First-principles data

* GaSn2CuO4 (C2/m), +3% uniaxial deformation along [001], cell otherwise fixed: r²SCAN strain energy per atom 8.217 meV/atom, axial stress under uniaxial loading (tensile positive) 6.014 GPa
* MgZr2Sn (I4/mmm): MACE-MPA-0 (machine-learned potential) compression modulus 96 GPa
* SnTiBa2O6 (Fm-3m), at a pressure of 6 GPa: rigid-ion Morse (force field) average volume per atom 12.9 Å³ per atom
* NaAlAsH (P63mc): HLE16 electron effective mass m* 0.19 m0